First-principles data

PBE0-D3(BJ) run on gas-phase reaction SnMe3(iPr-amd) → SnMe3 + iPr-amd, iPr-amd: N,N'-diisopropylacetamidinato finished: shortest Sn-N bond length to the leaving ligand in the reactant = 2.126 Å, longest Sn–N distance to the leaving group in the reactant = 2.541 Å, total Wiberg-Mayer bond order to the leaving ligand = 0.81, net Bader charge on the leaving group in the reactant = -0.59 e, electronic dissociation energy to unrelaxed fragments = 345 kJ mol⁻¹